Calculated properties

F diffusing interstitially in molybdenum phosphide (MoP) in #187 (at the highest saddle for diffusion in three dimensions, F next to 1 P and 1 Mo) was studied in r2SCAN, where its Bader charge of F equals -0.89 e and its Bader volume of F equals 8.0 Å³.

Within PW6B95-D3(BJ)//ωB97X-D3(BJ), the gas-phase ligand exchange Ru(dmpd)2 + AlCl3 → Ru(dmpd)Cl + Al(dmpd)Cl2 (dmpd: 2,4-dimethylpentadienyl) (remark: not checked against measurements) is found to have a reaction enthalpy at 298 K of 127.1 kJ/mol.

Within r2SCAN, the 13 O atoms (those within 4 Å of the defect) at an O vacancy (charge +2; the missing O was bonded to 3 Ga; nearest metals Ga at 2.2 Å, Ga at 2.6 Å, Ga at 2.6 Å, Ga at 3.1 Å and Ga at 3.2 Å) in a-In-Ga-O (cation ratio In:Ga = 1:2) (remark: not checked against measurements; a learned potential made the glass; includes a lasting rearrangement of the glass; without the cell's charged background, about 0.2 eV higher per unit of positive charge) is found to have a mean initial-state O 1s binding-energy shift (relative to the same atoms without the defect) of 0.08 eV.

diffusion of N along the Cu(111)–Ru(0001) coincidence boundary (matched at 13:12 surface cells, rotated by 16.1°, Ru strained by -2.7% and -2.7%) was studied in PBEsol (remark: the same calculation in r2SCAN missed its lab check; an idealized interface), where its migration barrier of the interstitial N (along [-101]) equals 1.24 eV and its migration barrier of the interstitial N (along [1-21]) equals 1.24 eV.

Within HSE06-D3(BJ)//r2SCAN+rVV10 with a ωB97M-V cluster correction, the etch step (*Ge)SiH(OH)2 + HF(g) → *GeH + SiHF(OH)2(g) (HF breaking the last Si-Ge back bond) on Ge(111), with one H on each top Ge atom (1.25 nm² cell) (remark: r2SCAN+rVV10 missed its lab check on barriers) is found to have an activation barrier (from the adsorbed state) of 1.63 eV, a transition-state energy (relative to the separated reactants) of 1.20 eV and a reverse barrier (from the adsorbed products) of 2.62 eV.

the gas-phase dissociation SnCl3(NMe2)⁺ → SnCl3 + NMe2⁺ (rearranged) was studied in ωB97M-V//ωB97X-D3(BJ) (remark: not checked against measurements), where its dissociation energy at 0 K equals -0.04 eV.

B on Ga's site next to Ca on Ga's site in wurtzite GaN in P63mc (charge -1, Cs symmetry, local vibrational mode: the 3rd highest of 8 found about its light atoms, mostly of atoms other than the defect's B) was studied in r2SCAN (remark: the structure may be metastable in r2SCAN), where its harmonic wavenumber equals 816 cm-1 and its harmonic wavenumber (¹⁰B in place of ¹¹B at the defect's B) equals 818 cm-1.

Within optB86b-vdW, a stack of two antiparallel CaI2 monolayers slipping from the AbC AcB to the AbC BaC stacking sequence (sites lettered from the bottom, anions in capitals) (remark: not checked against measurements; sensitive to the choice of valence shells) is found to have an interlayer binding energy of 13.72 meV/Å², a sliding barrier of 17.17 meV per unit cell, a sliding barrier per area of 1.003 meV/Å² and a peak interlayer shear stress of 199 MPa.

The C–Al complex (C(i)–Al(Si)) in Si-I (net spin 1 μB at charge 0 and 0 μB at charge -1, in a metastable form at charge -1) was studied in HISS + one-dimensional multiphonon theory with HSE06 coupling (remark: such values missed their lab check badly, and real capture can be far faster), where its direct multiphonon capture cross-section at 300 K (electron capture at charge 0) equals 5.1e-15 cm².

Within PBEsol, a single Pb adatom on monolayer 1T-HfS2 (remark: the same calculation in r2SCAN+rVV10 missed its lab check on metal adatoms) is found to have an adsorption energy from the free atom (negative if bound) of -2.555 eV.

A Cl atom (bonded to Al of the surface; accepting an H bond from O) of reacted HCl (split into Cl (on Al) and H (on O)) on bare, unpassivated (1-102) surface of the α polymorph of Al2O3 (coverage 0.82 per nm²) was studied in r2SCAN ΔSCF on r2SCAN+rVV10 geometries (remark: not checked against measurements; other products may be lower), where its core-level Cl 2p3/2 binding-energy shift (relative to Cl bonded to H in gaseous HCl) equals -3.78 eV, its initial-state part of the Cl 2p3/2 shift (relative to Cl bonded to H in gaseous HCl) equals -1.73 eV and its final-state (screening) part of the Cl 2p3/2 shift (relative to Cl bonded to H in gaseous HCl) equals -2.05 eV.

The vacancy–In complex (V(Ga)–In(Ga)) in beta-Ga2O3 in #12 (charge -3, on the Ga site with 4 O at 1.84 to 1.87 Å, the Ga site with 4 O at 1.84 to 1.87 Å, the Ga site with 4 O at 1.84 to 1.87 Å and the Ga site with 6 O at 1.94 to 2.08 Å) was studied in r2SCAN (remark: such values missed their lab check, which had only other elements), where its initial-state Ga 2p binding-energy shift from the perfect crystal (one atom 1.5 Å from the defect's centre) equals -1.14 eV and its initial-state Ga 2p binding-energy shift from the perfect crystal (one atom 1.9 Å from the defect's centre) equals -1.42 eV.

Within HSE06, the vacancy–Si complex (V(O)–Si(La)) in hexagonal La2O3 (charge +2, spin 1/2, on the O site with 6 La at a mean 2.73 Å, about Cs symmetry, nucleus: La with 7 O at 2.35 to 2.85 Å, 3.81 Å from the atom with the most spin, mean of 2 alike) (remark: the isotropic part lacks core polarization) is found to have a principal ¹³⁹La hyperfine value (smallest in size) of 14.4 MHz, a principal ¹³⁹La hyperfine value (middle in size) of 14.6 MHz and a principal ¹³⁹La hyperfine value (largest in size) of 15.2 MHz.

Within r2SCAN+rVV10 + harmonic transition-state theory on rescaled rev-vdW-DF2 geometries and vibrations, outward diffusion of N at the Ni/Si-terminated NiSi(010) surface (axes b < a < c, the most weakly bound atom of an adsorbed layer of 5.2 N atoms/nm² (3 per cell), with the others left on the surface, from its most stable site up to 2.15 Å deep to that on the surface) (remark: not checked against measurements) is found to have a log10 of the rate constant in s⁻¹ (200 °C) of 11.3, a log10 of the rate constant in s⁻¹ (300 °C) of 11.7 and a log10 of the rate constant in s⁻¹ (400 °C) of 11.9.

Within HISS + one-dimensional multiphonon theory with HSE06 coupling, Ge on Hf's site in HfZrO4 in Pc (net spin 1 μB at charge -1 and 0 μB at charge -2) (remark: one charge is never the lowest (negative U); such values missed their lab check badly, and real capture can be far faster) is found to have a direct multiphonon capture cross-section at 300 K (electron capture at charge -1) of 6.5e-19 cm².

Within LAK with a full core hole on r2SCAN geometries, an O atom (neighbours In at 2.10 Å (which has 6 O), In at 2.18 Å (5 O), In at 2.21 Å (5 O), In at 2.24 Å (6 O)) in amorphous form of In2O3 (defect-free, quenched sample 7, 1 eV broadening, energy scale calibrated to ZnO's measured peak) (remark: such values missed their lab check; a learned potential made the glass) is found to have an onset of the O K-edge absorption (where the cross-section reaches 0.25 Mb) of 531.52 eV, a centroid of the O K-edge absorption (over 528 to 548 eV) of 538.26 eV, a peak energy of the O K-edge absorption (1st of 3 peaks) of 534.0 eV, a peak energy of the O K-edge absorption (2nd of 3 peaks) of 536.4 eV and a peak energy of the O K-edge absorption (3rd of 3 peaks) of 543.3 eV.

cation-codoped polar orthorhombic Hf0.5Zr0.5O2 containing Al (12.5% of cation sites) and Mo (6.25% of cation sites) (stress-free, one quasi-random Hf13Zr13Al4Mo2O64 cell) was studied in r2SCAN (remark: not checked against measurements), where its computed band gap (counting any defect levels) equals 2.2 eV.

Within r2SCAN, intermetallic TaAl3 in #139 (D022 structure, in shear on (110) along [1-10], other stresses relaxed) is found to have a strain normal to the plane (at 1.4% shear strain) of 0.0 %, a strain normal to the plane (at 3.5% shear strain) of 0.0 %, a strain normal to the plane (at 7% shear strain) of -0.1 %, a strain normal to the plane (at 10.5% shear strain) of -0.1 % and a strain normal to the plane (at 14% shear strain) of -0.2 %.

He diffusing interstitially in ZrSiO4 in #141 (path: the lowest for long-range travel along one line, charge 0) was studied in r2SCAN (remark: not checked against measurements), where its migration barrier equals 0.05 eV, its migration volume (positive if pressure raises the barrier) equals 0.2 Å³, its slope of the migration barrier with tensile biaxial strain in the (001) plane equals -10 meV/% and its slope of the migration barrier with tensile strain under uniaxial stress along [100] equals -5 meV/%.

An O atom (bonded to 3 In; 3.15 Å from the defect) at interstitial H (charge -1; as H on metal; nearest metals In at 1.8 Å, In at 2.2 Å, Zn at 2.8 Å, In at 3.2 Å and Ga at 3.4 Å) in a-InGaZnO (In:Ga:Zn = 3:2:1) was studied in LAK on r2SCAN geometries (remark: such values missed their lab check; a learned potential made the glass; usually not the lowest form at this charge), where its quadrupole coupling C_Q of ¹⁷O equals 5.52 MHz.

Si-site P at the coincidence heterointerface of CoSi2(111) and cubic (3C) SiC(111) with both surfaces terminated by Si (one solute atom per 1.10 nm², matched at 9:13 surface cells, rotated by 13.9°, SiC strained by 1.5% and 1.5%) was studied in r2SCAN (remark: not checked against measurements; an idealized interface, with no sites tried inside the SiC), where its segregation energy from a substitutional site in bulk CoSi2 (negative if bound) (most stable site) equals -0.69 eV.

Within DD-PBE0 on HSE06 geometries, Cd on Ti's site in tetragonal SrTiO3 in I4/mcm (charge -1, spin 1/2, about C1 symmetry, nucleus: Sr with 11 O at 2.45 to 2.96 Å, 2.81 Å from the atom with the most spin) (remark: this charge is never the stable one; some of the distortion may be the host's own; the isotropic part lacks core polarization) is found to have an isotropic ⁸⁷Sr hyperfine coupling a of 3.34 MHz and an axial ⁸⁷Sr hyperfine coupling b (A∥ = a + 2b) of -0.16 MHz.

Nb on Hf's site next to Si on Hf's site in monoclinic HfO2 in P21/c (net spin 0 μB at charge +1 and 1 μB at charge 0) was studied in HISS (remark: such values missed their lab check), where its relaxation energy (charge +1, from the geometry of charge 0) equals 1.01 eV, its Huang Rhys factor (charge +1, from the geometry of charge 0) equals 16, its effective phonon energy (charge +1, along the +1/0 configuration coordinate) equals 56 meV, its relaxation energy (charge 0, from the geometry of charge +1) equals 1.02 eV, its Huang Rhys factor (charge 0, from the geometry of charge +1) equals 17 and its effective phonon energy (charge 0, along the +1/0 configuration coordinate) equals 54 meV.

a parallel bilayer of Bi2SeTe2 in AbCaB CaBcA stacking (sites lettered from the bottom, anions in capitals) was studied in rev-vdW-DF2 (remark: not checked against measurements), where its interlayer shear mode of rigid layers equals 13.6 cm-1 and its interlayer breathing mode of rigid layers equals 18.1 cm-1.

Within HSE06, amorphous indium gallium zinc oxide (In:Ga:Zn = 2:1:3 in atomic ratio) with interstitial hydrogen (mean over 3 sites with 2 Zn around the site) (remark: a learned potential made the glass; not checked against measurements; in r2SCAN it would probably ionise first at some sites; a larger cell would probably lower r2SCAN's barrier at most sites) is found to have a lowest single-hop barrier (charge -1, from H on metal to a hydroxyl) of 1.04 eV.

The etch step SOCl2(g) → Cl (on 1 Ga) + SOCl (on 1 P) (SOCl2 breaking its S-Cl bond) on unpassivated GaP(110) surface (1.25 nm² cell) was studied in RPBE//r2SCAN+rVV10 (remark: not checked against measurements), where its activation barrier (from the adsorbed state) equals -0.01 eV, its transition-state energy (relative to the separated reactants) equals 0.18 eV, its reverse barrier equals 0.84 eV and its overall barrier (largest rise from any state to a later one) equals 0.19 eV.

a ferroelectric o-phase (Pca21) HfO2 (001) layer between two grounded W (110) contacts (8 cation planes thick, bcc W strained to fit the film, abrupt single-domain model, polarization counted from cubic fluorite, with 1 O added for each outermost cation at its top interface, polarized toward the top interface) was studied in PBEsol on r2SCAN+rVV10 geometries (remark: not checked against measurements; includes any change in the interface's reconstruction), where its energy change from the stoichiometric interface (relative to O2 at 0 K, uncorrected) equals -3.86 eV per O added.

Tc on Al's site in wurtzite AlN in P63mc (charge +2, spin 1, about C3v symmetry, nucleus: Al with 4 N at 1.86 to 1.97 Å, 3.07 Å from the atom with the most spin, mean of 3 alike) was studied in HSE06 (remark: the isotropic part lacks core polarization), where its isotropic ²⁷Al hyperfine coupling a equals 11.8 MHz and its axial ²⁷Al hyperfine coupling b (A∥ = a + 2b) equals 1.49 MHz.

gaseous GeHI3 (name: triiodogermane) was studied in binary-encounter-Bethe (BEB) theory on G0W0 levels//ωB97X-D3(BJ) (remark: not checked against measurements), where its total electron-impact ionization cross section at 70 eV equals 19.9 Å², its total electron-impact ionization cross section at 100 eV equals 18.0 Å², its total electron-impact ionization cross section at 200 eV equals 12.9 Å², its total electron-impact ionization cross section at 500 eV equals 6.99 Å² and its total electron-impact ionization cross section at 1000 eV equals 4.10 Å².

Within ωB97X-D3(BJ), gaseous Ni(tmeda)F2 (tmeda: tetramethylethylenediamine) is found to have a dipole moment of 6.29 D.

the Br2-induced oxidation in water of the Cd–Te linkage in a Cd(OH)(H2O)2–TeH cluster representing CdTe (3 further explicit waters, etchant at 1 mol/L, multistep oxidation) was studied in ωB97M-V/SMD//B3LYP-D4 (remark: this method missed its lab check; in ωB97M-V/SMD it lies below a neighboring minimum, so is no barrier from that side; the vibrations don't confirm a saddle; a structure keeps a stray imaginary mode; includes the metal's uptake of water; the metal may hold too few waters), where its Gibbs energy of the fourth transition state relative to the separated reactants (Cd-Br forms and Cd-Te breaks, 25 °C) equals -156.7 kJ/mol.

atomic Mo adsorbate on Si-terminated Mo3Si(110) with a preadsorbed Si density of 17.7 per nm² (1.35 nm² cell) was studied in RPBE//rev-vdW-DF2 (remark: the same calculation in rev-vdW-DF2 missed its lab check on clean surfaces; the surface itself rearranges; an adsorbed state may be short-lived; the search may have missed a lower arrangement of the layer), where its formation energy (against Mo(s)) equals 0.40 eV and its change in adsorption energy from the clean surface (positive if weaker) equals -0.70 eV.